First-principles data

r²SCAN ΔSCF on r²SCAN+rVV10 geometries run on hydroxylated monoclinic HfO2(-111) slab carrying 2.3 terminal OH groups, 2.3 bridging OH groups and 2.3 H2O molecules per square nanometer of surface, Hf atom (in C6H19HfN3; bonded to 3 N, and to 3 O of the surface) of reacted Hf(NMe2)4 (split into C6H19HfN3 (with H from the slab, on Hf and O) and C2H7N (with H from the slab, with no bond to the surface)), 0.76 nm⁻² coverage (remark: its lab check passed, but had no case like this; its calibration, in a metal, may not carry over; other products may be lower; less sure for a transition metal in a compound) finished: Hf 4f7/2 BE (vs. E_vac of the adsorbate-free surface, one-point calibration to experiment) = 20.80 eV